Simulation summary

- HfZrAu4 (P4/mmm): r2SCAN (remark: the magnetic order is undecided) magnetic moment 0.03 μB/atom
- ordered Hf0.5Zr0.5SeS2 (Pm, #6): r2SCAN+rVV10 magnetic moment 0.00 μB/atom
- ReTcB4 (Pmmn, #59): r2SCAN magnetic moment 0.00 μB/atom
- ordered K0.5Na0.5TaSi2O7 (Pc, #7): r2SCAN magnetic moment 0.00 μB/atom
- InAl3As4 (R3m): r2SCAN+rVV10 magnetic moment 0.00 μB/atom
- ordered Mg0.125Zn0.875Se (F-43m, #216): r2SCAN magnetic moment 0.00 μB/atom
- vanadium antimonate (I4_1md, #109): r2SCANh magnetic moment 0.33 μB/atom
- Fe3Al2Si3O12 (Ia-3d, #230): r2SCAN+U (remark: the magnetic order is undecided) magnetic moment 0.00 μB/atom
- HfOCl2 (Immm, #71): r2SCAN+rVV10 magnetic moment 0.00 μB/atom
- AgPa3O2N4 (R-3m, #166): r2SCAN magnetic moment 0.00 μB/atom
- calcium metaborate(I): r2SCAN+rVV10 magnetic moment 0.00 μB/atom
- CuZnAsO4 (Pnma, #62): r2SCAN+U magnetic moment 0.00 μB/atom
- Bi3Ni2MnO3(PO4)3 (P-1, #2): r2SCAN+U (remark: the magnetic order is undecided) magnetic moment 0.00 μB/atom
- CaB2C14 (Cmmm): r2SCAN magnetic moment 0.00 μB/atom
- Th2Ir3Al (R-3m, #166): r2SCAN magnetic moment 0.00 μB/atom
- Pd5B (P2_1/c, #14): r2SCAN magnetic moment 0.00 μB/atom